Computed values

We ran HSE06 on r2SCAN geometries on an O atom (bonded to 2 In, 1 Ga and 1 Zn; 3.38 Å from the defect) at an O vacancy (charge +2; the missing O was bonded to 1 In, 1 Ga and 1 Zn; nearest metals Zn at 2.1 Å, In at 2.5 Å, Ga at 3.0 Å, Ga at 3.1 Å and Ga at 3.5 Å) in InGaZnO4 (amorphous, quench rate = 270 K/ps) (remark: such values missed their lab check; a learned potential made the glass) and found that its oxygen-17 quadrupolar coupling C_Q is -3.58 MHz.